| Compound | Case | Method | Remark | Result |
|---|---|---|---|---|
| dissociation of adsorbed BH2OC(CH3)(CHC(CH3)(O)) into acac* and BH2* on Mo(110) | acac: acetylacetonate | harmonic transition-state theory on RPBE//rev-vdW-DF2 | - | log10 of the forward rate constant in s⁻¹ (200 °C) 8.5; log10 of the forward rate constant in s⁻¹ (300 °C) 9.4; log10 of the forward rate constant in s⁻¹ (400 °C) 10.1; log10 of the backward rate constant in s⁻¹ (300 °C, per site at unit coverages) 3.1; log10 of the reaction probability per collision from the gas (300 °C) 0.0 |
| reaction Ru(CH2CHCH2)2(cod)* + O* → Ru(CH2CHCH2)(CH2CHCH)(cod)* + OH* on Ru(0001) | cod: 1,5-cyclooctadiene | harmonic transition-state theory on rev-vdW-DF2 | this method missed its lab check on barriers; a lower path, on which other bonds change too, may exist | log10 of the forward rate constant in s⁻¹ (200 °C, per site at unit coverages) 1.6; log10 of the forward rate constant in s⁻¹ (300 °C, per site at unit coverages) 3.7; log10 of the forward rate constant in s⁻¹ (400 °C, per site at unit coverages) 5.1; log10 of the backward rate constant in s⁻¹ (300 °C, per site at unit coverages) -14.5 |